InGaSc2N4 (space group P3m1, trigonal), neutral Ga-on-In antisite, 32-atom host supercell, chemical potentials taken from the elemental phases by r2SCAN → defect formation energy -0.95 eV
Li3AlGa2S3Se3 (space group Cm), neutral Li vacancy (site 2 of 2), 36-atom cell, from the pure elements by LDA (remark: doubtful: it includes the strain energy of another functional's geometry) → defect formation energy 2.76 eV
rock-salt HfN, neutral N self-interstitial, Hf-rich environment, 32 atoms per supercell by LDA (remark: doubtful: it includes the strain energy of another functional's geometry) → defect formation energy 6.75 eV
Sc2GaAlO6 (space group R3, rhombohedral), neutral Sc-on-Ga antisite, 40-atom host supercell, chemical potentials taken from the elemental phases by LAK (remark: doubtful: it includes the strain energy of another functional's geometry) → defect formation energy -4.12 eV
NaPd3O4 (space group Pm-3n, cubic), neutral Na-on-Pd antisite, 32-atom host supercell, chemical potentials taken from the elemental phases by PBE → defect formation energy -0.30 eV
SnPt3S2Se6 (space group P3m1, trigonal), neutral Pt-site vacancy (site 1 of 3), 36-atom host supercell, chemical potentials taken from the elemental phases by r2SCAN+D3(BJ)-ATM (remark: doubtful: it includes the strain energy of another functional's geometry) → defect formation energy 4.22 eV
ScAgSn (space group P31m, trigonal), neutral Sc-site vacancy, 27-atom host supercell, chemical potentials taken from the elemental phases by LDA (remark: doubtful: it includes the strain energy of another functional's geometry) → defect formation energy 2.90 eV
ordered Sc0.5In0.5N (space group P3m1, trigonal), neutral Sc-site vacancy, -2% biaxial (0001) strain, 36-atom supercell, elemental reference states by PBEsol → defect formation energy 10.35 eV
Y4SeSTe4 (space group Imm2, orthorhombic), neutral Se-on-Te antisite (5-fold site), 30-atom host supercell, chemical potentials taken from the elemental phases by LDA (remark: doubtful: it relaxed to a cell whose proportions differ from the given one's by over 8%) → defect formation energy -0.52 eV
Nb2OC (space group Imm2), neutral O vacancy, 36-atom cell, from the pure elements by LDA (remark: doubtful: it includes the strain energy of another functional's geometry) → defect formation energy 5.95 eV
NaBeSb (space group P6_3/mmc, hexagonal), neutral Sb-on-Be antisite, -1.6% biaxial (0001) strain, 24-atom supercell, elemental reference states by MACE-MPA-0 (machine-learned potential) → defect formation energy 1.34 eV
Zn3SeTe2 (space group P3m1, trigonal), neutral Zn-site vacancy (site 4 of 6), 36-atom host supercell, chemical potentials taken from the elemental phases by PBEsol → defect formation energy 1.91 eV
Cd3Se2Te (space group P3m1, trigonal), neutral Te-site vacancy (site 2 of 2), 36-atom host supercell, chemical potentials taken from the elemental phases by PBE (remark: doubtful: it includes the strain energy of another functional's geometry) → defect formation energy 1.54 eV
ilmenite-type LiNbO3, neutral Nb-site vacancy, 40-atom host supercell, chemical potentials taken from the elemental phases by PBEsol → defect formation energy 16.59 eV
L12 TiPd3, neutral Ti-on-Pd antisite, Ti-rich environment, 32 atoms per supercell by PBEsol → defect formation energy 0.03 eV
ordered Ge0.25Si0.75O2 (space group C2, monoclinic), neutral Si-site vacancy (site 2 of 2), 24-atom host supercell, chemical potentials taken from the elemental phases by LDA (remark: doubtful: it includes the strain energy of another functional's geometry) → defect formation energy 16.08 eV
Cs2Ge2Cl3Br3 (space group Cm, monoclinic), neutral Br-on-Cl antisite (1-fold site), 30-atom host supercell, chemical potentials taken from the elemental phases by PBEsol → defect formation energy 0.26 eV
Mo2S3Se (space group P-6m2), neutral S vacancy (site 2 of 3), 36-atom cell, from the pure elements by rev-vdW-DF2 → defect formation energy 3.28 eV
La2SSe2 (space group P-6m2), neutral S-on-Se antisite, 35-atom cell, from the pure elements by MACE-MPA-0 (machine-learned potential) → defect formation energy -0.11 eV
AlSb (space group F-43m), neutral Sb vacancy, 32-atom cell, Sb-rich by SevenNet-l3i5 (machine-learned potential) → defect formation energy 2.74 eV
GaAs (space group R-3m, rhombohedral), neutral As self-interstitial, As-rich environment, 28 atoms per supercell by r2SCAN → defect formation energy 3.01 eV
TaW2Mo2N5 (space group P3m1, trigonal), neutral Mo-site vacancy (site 2 of 2), 40-atom host supercell, chemical potentials taken from the elemental phases by r2SCAN+SOC (remark: doubtful: it includes the strain energy of another functional's geometry) → defect formation energy -0.15 eV
Ga2AlSb3 (space group P3m1, trigonal), neutral Al-site vacancy, 24-atom host supercell, chemical potentials taken from the elemental phases by MACE-MPA-0+D3(BJ) (machine-learned potential) → defect formation energy 1.45 eV
bcc W, neutral W self-interstitial, 32-atom host supercell, chemical potentials taken from the elemental phases by PBEsol → defect formation energy 12.85 eV
MnFePd6 (space group Fm-3m, cubic), neutral Pd-on-Mn antisite, 32-atom host supercell, chemical potentials taken from the elemental phases by rVV10 → defect formation energy 0.84 eV
Ga3Al3As5Sb (space group P1), neutral Sb-on-Al antisite (site 2 of 3), 24-atom cell, from the pure elements by PBE (remark: doubtful) → defect formation energy 2.14 eV
W2Nb2AsP3 (space group Fmm2, orthorhombic), neutral W-on-Nb antisite, 24-atom host supercell, chemical potentials taken from the elemental phases by SevenNet-0 (machine-learned potential) → defect formation energy 1.03 eV
ReO3-type AlF3, neutral Al-site vacancy, Al-rich environment, 32 atoms per supercell by PET-OMat-S (machine-learned potential) → defect formation energy 17.32 eV
ZrMoN2 (space group P-6m2, hexagonal), neutral Mo-on-Zr antisite, 36-atom host supercell, chemical potentials taken from the elemental phases by rev-vdW-DF2 (remark: doubtful: it includes the strain energy of another functional's geometry) → defect formation energy 1.86 eV
ScF3 (space group Pm-3m, cubic), neutral F-site vacancy, Sc-rich environment, 32 atoms per supercell by vdW-DF-cx (remark: doubtful: it includes the strain energy of another functional's geometry) → defect formation energy 1.26 eV
BaSr2Ti3O9 (space group P4/mmm, tetragonal), neutral Sr-site vacancy, 30-atom host supercell, chemical potentials taken from the elemental phases by PBEsol (remark: doubtful: the cell's symmetry or starting geometry may have kept it from a lower structure) → defect formation energy 9.00 eV
SnPtS2Se2 (space group P3m1, trigonal), neutral S-site vacancy (next to 3 Pt), 24-atom host supercell, chemical potentials taken from the elemental phases by PBE+D3(BJ) → defect formation energy 2.17 eV